Mo1 Ni4 V1 (110) (C2/m, no. 12) (t_film = 9.8 Å) was studied in DFT-PBE, where its surface energy equals 2.79 J/m2.
Within RPBE, a two-dimensional (2D) nanosheet of Hf2 S6 Zr1 (C2/m, no. 12) (1 layer thick) is found to have an ionization energy of 6.22 eV.